Compound & Space group & System & Theory & Result \\
\hline
Li2N4ThW & Pc & - & r²SCAN & electronic permittivity by r2SCAN 5.80 \\
CHf3Sc2Si3 & P63/mcm & - & r²SCAN & density 7.95 g/cm³; energy above competing phases 35 meV/atom; cohesive energy 6.28 eV/atom; states at Fermi level 0.40 per eV per atom \\
CuLuPbSSe2 & Pnma & - & Boltzmann equation in r²SCAN & mean width of the phonons, as a share of their frequency, at 300 K by the Boltzmann equation in r2SCAN 8.21 % \\
I2NbO & C2 & (100) slab & r²SCAN+rVV10 & ionization potential 5.5 eV \\
O6Pt2Ti & P42/mnm & temperature: 300, grain: 50 & Boltzmann equation in PET-MAD, on a structure that the potential relaxed and DFT didn't & mean lattice thermal conductivity in grains of 50 nm at 300 K by the Boltzmann equation in a learned potential 11.61 W/(m K) \\
Ba2O6SiTe & P212121 & - & HSE06 & theoretical band gap 3.9 eV \\
GaGeTe & R-3m & temperature: 300, grain: 50 & Boltzmann equation in PET-MAD, on a structure that the potential relaxed and DFT didn't & mean lattice thermal conductivity in grains of 50 nm at 300 K by the Boltzmann equation in a learned potential 4.85 W/(m K) \\
Ca12F20Se3 & C2/m & - & r²SCAN & shear modulus 32 GPa; Young's modulus 84 GPa \\
HgMo6S8 & R-3 & - & r²SCAN & volume 19 Å³ per atom \\
γ-Fe2O4Si & Fd-3m & - & r²SCAN+U, with HSE06's ε∞ & highest vibration at Γ, with the longitudinal shift 959 cm⁻¹; width of negative permittivity between 770 and 1250 cm⁻¹ 107 cm⁻¹ \\
Zn4Si10O23F2 & C2 & - & r²SCAN & formation energy -2.8 eV per atom \\
Cu2Ga8La & I4/mmm & (105) slab & r²SCAN & work function 4.3 eV \\
FeMg4Rh5 & P4/mmm & - & r²SCAN & volume 14 Å³ per atom \\
CaAl2Si2-type As2BaMg2 & - & - & r²SCAN & volume 27 Å³ per atom \\
AgAl2HgSbTe3 & Pmm2 & - & r²SCAN & net magnetic moment 0.0 μB per atom \\
AgN4NaTa2 & P-3m1 & - & HSE06 & static dielectric constant 352 \\
In3Li3Pd2Pt2SnTi4 & Cm & - & HSE06, on the structure from r²SCAN+rVV10 & electronic permittivity in HSE06 20.06 \\
Nb2Ti & P-3m1 & spin-orbit: if heavy & linear response in r²SCAN & electron-phonon coupling λ 1.45 \\
Be2CoTi & I4/mmm & - & r²SCAN & density 5.00 g/cm³; cohesive energy 4.46 eV/atom; states at Fermi level 0.419 per eV per atom \\
Li3Ag2F4 & P3m1 & (10-11) surface & r²SCAN & surface energy 0.6 J/m² \\
Li4Bi3 & P4/mmm & - & vdW-DF3-opt2 & net magnetic moment 0.0 μB per atom \\
LuBiB15C11N15H26Te3 & P1 & - & r²SCAN+rVV10 & energy above competing phases 20 meV/atom \\
GePdS & P213 & - & HSE06 & theoretical band gap 0.6 eV \\
KNaSrHgSbAs & Pmc21 & - & r²SCAN & volume 29 Å³ per atom \\
As2LaMn2NaO & P4/nmm & - & r²SCAN & shear modulus 36 GPa; Young's modulus 90 GPa \\
Ba2CuY & Cmcm & - & r²SCAN & formation energy 0.0 eV per atom \\
BiCa5F10LiS2 & I4mm & (100) slab & r²SCAN & surface energy 0.6 J/m² \\
GeInP & Pmn21 & (132) slab & r²SCAN+rVV10 & surface energy 1.0 J/m² \\
Mg9Y & Cmmm & - & r²SCAN & shear modulus 21 GPa; Young's modulus 54 GPa \\
Pd3Bi5Te & P3m1 & - & GGA-PBEsol & density 10.81 g/cm³; energy above competing phases 28 meV/atom; states at Fermi level 0.45 per eV per atom \\
Cd3FeSe4 & Pmm2 & - & r²SCAN & largest atomic moment 3.35 μB; magnetisation 0.00 T; lead of parallel spins over the best other order -27 meV per magnetic atom \\
LaSiI & P-3m1 & - & r²SCAN, from the optical spectrum & plasma energy of the free electrons 3.66 eV \\